First-principles data

## BaCaTe2 in Pmmn
r²SCAN+rVV10 shifted to the HSE06 gap results
refractive index at 589 nm (along a): 2.59
refractive index at 589 nm (along b): 2.58
refractive index at 589 nm (along c): 2.62